When IrLa₂O₂P₂Pd (space group P-4m2, #115) is calculated with r2SCAN, the nearest neighbours (Ir–P) is 2.38 Å, the nearest neighbours (La–O) is 2.38 Å and the nearest neighbours (Pd–P) is 2.38 Å.
We ran r2SCAN+rVV10 on La2RhSe (space group Cmcm) and found that its nearest neighbours (La–Rh) is 2.85 Å and its nearest neighbours (La–Se) is 3.05 Å.
We ran r2SCAN on HfZn (space group Pm-3m, #221) and found that its nearest neighbours (Hf–Zn) is 2.84 Å.
When Na2TbDyTe4 (space group P2/m) is calculated with r2SCAN+rVV10, the nearest neighbours (Dy–Te) is 3.08 Å, the nearest neighbours (Tb–Te) is 3.09 Å and the nearest neighbours (Na–Te) is 3.20 Å.
When Ag₆SnTe₄ (space group Fmm2, #42) is calculated with r2SCAN+rVV10, the nearest neighbours (Ag–Te) is 2.81 Å and the nearest neighbours (Sn–Te) is 3.04 Å.
We ran r2SCAN on CrO₆PoY (space group P-31c, #163) and found that its nearest neighbours (Cr–O) is 1.95 Å, its nearest neighbours (Po–O) is 2.08 Å and its nearest neighbours (Y–O) is 2.30 Å.
When GdGe₂Ir (space group Immm, #71) is calculated with r2SCAN, the nearest neighbours (Ir–Ge) is 2.46 Å, the nearest neighbours (Ge–Ge) is 2.48 Å, the nearest neighbours (Gd–Ge) is 2.96 Å and the nearest neighbours (Gd–Ir) is 3.18 Å.
We ran r2SCAN on Nd3Cu3Sb4 (space group I-43d) and found that its nearest neighbours (Cu–Sb) is 2.70 Å and its nearest neighbours (Nd–Cu) is 2.98 Å.